We ran r2SCAN meta-GGA on Pb₃Fe₂Mn₄Ge₃ (space group #47) (m/n superlattice, m = 1, n = 1) (remark: doubtful: it includes the strain energy of another functional's geometry) and found that its ΔE_f is 0.18 eV/atom.